First-principles data

At the AFQMC on cohesion (against r2SCAN) level, B2O3-II shows a correction by AFQMC to the cohesive energy of -0.06 eV per atom. According to r2SCAN, LaRuSi2 (Cmcm) has a net magnetic moment of 0.00 μB/atom. At the r2SCAN+rVV10 level, RbCuSb2Te4 (Cmcm) shows a bulk modulus of 34 GPa. According to r2SCAN+U, Ag5Mn4O10 (P1) has a formation energy of -1.12 eV/atom. According to r2SCAN, BeInAlS4 (Pnma) has a formation energy of -1.06 eV/atom. At the r2SCAN level, B2 KCl (Pm-3m) shows a formation energy of -2.19 eV/atom. Measurements on KCl (Fm-3m) find a formation enthalpy of -436.5 kJ/mol, or -2.262 eV/atom (298 K). At the r2SCAN level, NaCuFeF6 (C2) shows a density of 3.69 g/cm³ and an energy above competing phases of 26 meV/atom. At the r2SCAN level, the (010) surface of TiPd (Cmcm) shows a surface energy of 1.69 J/m2.